Calculated properties

We ran r2SCAN+U on Sr2CrOsO6 (R-3, no. 148) and found that its density is 7.16 g cm⁻³ and its decomposition energy ΔE_d (compound minus competing phases) is -75 meV per atom.

We ran r2SCAN meta-GGA on FeCo4Ga (C2/m) and found that its density is 8.71 g cm⁻³, its decomposition energy ΔE_d (compound minus competing phases) is 55 meV per atom, its cohesive energy per atom is 4.52 eV/atom and its total density of states (TDOS) at E_F is 0.68 per eV per atom.

When CdTiN2 (I41/amd) is calculated with r2SCAN meta-GGA, the density is 6.82 g cm⁻³, the decomposition energy ΔE_d (compound minus competing phases) is 396 meV per atom and the cohesive energy per atom is 4.43 eV/atom.

When RuP3 (C2/c) is calculated with r2SCAN+rVV10, the density is 5.29 g cm⁻³ and the cohesive energy per atom is 4.88 eV/atom.